Simulation summary

At the ωB97M-V//ωB97X-D3(BJ) level, the gas-phase ligand-exchange reaction MoOCl4 + GeH4 → MoH(O)Cl3 + GeH3Cl (remark: not checked against measurements) shows an activation enthalpy at 298 K (from separated reactants, singlet path) of 85.1 kJ/mol.

According to r2SCAN-D4//ωB97X-D3(BJ), the gas-phase protolysis Hf(N(CH3)2)4 + CH3OH → Hf(N(CH3)2)3(CH3O) + HN(CH3)2 (remark: the same calculation in ωB97M-V missed its lab check on activation energies) has an activation enthalpy at 298 K (from separated reactants, singlet path) of -46.8 kJ/mol.